DFT results

TaWPt₂Te₈ (P2/m) by AM05 → calculated band gap 0.00 eV
Ag₃CuCl₄ (R3̄m) by r²SCAN → electron effective mass 0.29 electron masses